Simulation summary

| formula | symmetry | system | theory | result |
|---|---|---|---|---|
| La2Cl3I3 | P-6, hexagonal | - | GGA-PBEsol | lowest zone-center optical phonon frequency (negative if imaginary) 64.49 cm^-1; average electronic part of the relative permittivity 5.080; polarization-averaged long-wavelength refractive index 2.254; Δn (ne − no) 0.056 |
| Ba2SiGeO6 | Fm-3m | - | MACE-MPA-0 (machine-learned potential) | lowest zone-center optical phonon frequency (negative if imaginary) -200.5 cm^-1 |
| Ta2Pb | I4/mmm, tetragonal | -3.6% (110) biaxial strain | LDA | lowest zone-center optical phonon frequency (negative if imaginary) 114.9 cm^-1 |
| LuOsH6 | R-3m | - | MACE-MPA-0 (machine-learned potential) | lowest zone-center optical phonon frequency (negative if imaginary) -606.6 cm^-1 |